Calculated properties

The (10-11) surface of BaZn2Bi2 [P-3m1] (10.8 Å film) was studied in optPBE-vdW, where its near-Fermi-level density of states (DOS, window half-width ≈ 0.2 eV) equals 0.048 states/eV per atom.
A neutral missing carbon atom (site 1 of 3) in a sheet of copper(II) tetracyanidoborate (19-atom supercell, elemental reference states) was studied in MACE-MPA-0 (machine-learned potential), where its defect formation energy equals 1.58 eV.